DFT results

Formula	Symmetry	Functional	Result
wolframite InTaO4	P2/c	r²SCAN	highest phonon frequency 823 cm-1; mean phonon frequency 366 cm-1; Debye temperature of the mean phonon frequency 702 K; widest phonon gap 0 cm-1; zero point energy 68.1 meV/atom; isochoric specific heat at 298 K 0.314 J/(g K)
Ag1 B1 O4 Zn2	I-42m	r²SCAN	highest phonon frequency 972 cm-1; highest longitudinal phonon frequency at gamma 972 cm-1; mean phonon frequency 403 cm-1; Debye temperature of the mean phonon frequency 773 K; widest phonon gap 152 cm-1; zero point energy 74.9 meV/atom
YTiGe	I4/mmm	r²SCAN	highest phonon frequency 252 cm-1; mean phonon frequency 165 cm-1; Debye temperature of the mean phonon frequency 316 K; widest phonon gap 0 cm-1; zero point energy 30.6 meV/atom; isochoric specific heat at 298 K 0.338 J/(g K)
Y3Fe2Al3O12	Ia-3d	r2SCAN+U	highest phonon frequency 836 cm-1; mean phonon frequency 401 cm-1; Debye temperature of the mean phonon frequency 770 K; widest phonon gap 68 cm-1; zero point energy 74.6 meV/atom; isochoric specific heat at 298 K 0.556 J/(g K)
luzonite-type InGa3P4	-	r²SCAN	highest phonon frequency 384 cm-1; highest longitudinal phonon frequency at gamma 379 cm-1; mean phonon frequency 238 cm-1; Debye temperature of the mean phonon frequency 456 K; widest phonon gap 82 cm-1; zero point energy 44.2 meV/atom
In2 Rb4 S5	P-1	r2SCAN+rVV10	highest phonon frequency 367 cm-1; highest longitudinal phonon frequency at gamma 367 cm-1; mean phonon frequency 140 cm-1; Debye temperature of the mean phonon frequency 269 K; widest phonon gap 55 cm-1; zero point energy 26.1 meV/atom
Ge1 Te4 Zr1	Cmc21	r2SCAN+rVV10	highest phonon frequency 240 cm-1; highest longitudinal phonon frequency at gamma 240 cm-1; mean phonon frequency 125 cm-1; Debye temperature of the mean phonon frequency 239 K; widest phonon gap 40 cm-1; zero point energy 23.2 meV/atom
Co1 F6 Fe1 Ni1	P42nm	r2SCAN+U	highest phonon frequency 534 cm-1; highest longitudinal phonon frequency at gamma 534 cm-1; mean phonon frequency 274 cm-1; Debye temperature of the mean phonon frequency 525 K; widest phonon gap 0 cm-1; zero point energy 50.9 meV/atom